Computed values

At the r2SCAN+D3(BJ) level, iodine at the selenium position (site 1 of 2) in ordered Hg0.5Zn0.5Se0.25Te0.75 (Pm) (1/4 substitution) shows a computed energy separation between the highest filled and lowest empty states of 0.000 eV.
At the DFT-HSE06 level, tetragonal U3Si shows a DOS within ~0.2 eV of EF of 1.019 states/eV per atom.
At the DFT-r2SCAN level, Ti5MoZn4(110) surface (P4/mmm) (film thickness 4.5 Å) shows a mean NN distance of 2.612 angstrom, a vertical distance between the film's topmost and bottommost nuclei of 3.094 angstrom and a minimum nearest-neighbour distance of 2.527 angstrom.
At the DFT-PBEsol level, the neutral magnesium vacancy in Mg2Cd3ZnTe6 (P-4m2) (supercell of 24 atoms) (remark: doubtful) shows a total magnetic moment per cell of 0.416 μB and a largest on-site spin moment of 0.060 μB.
According to DFT-PBEsol, ordered Cd0.5Zn0.5S (P3m1) has an ε(0) of 9.4.
According to r2SCAN+D3(BJ)-ATM, tin at the niobium position in KNaLaNbO5 (P4/nmm) (1/4 substitution) has a total magnetic moment per cell of 1 μB and a largest on-site spin moment of 0.119 μB.
At the rSCAN level, TaNb2Si2 (P4/mbm) (remark: doubtful: it includes the strain energy of another functional's geometry) shows a ΔH_mix relative to Nb3Si2 (P4/mbm) and Ta3Si2 (P4/mbm) of -16.43 meV/atom.
According to PBEsol+DMFT, the (0001) surface of Fe3Si (P63/mmc) (8.1 Å film) has a largest lasting magnetic moment of any d shell in the paramagnetic regime of 1.513 μB, a highest instantaneous on-site magnetic moment of the d electrons of 2.205 μB and an effective mass enhancement of 3.128.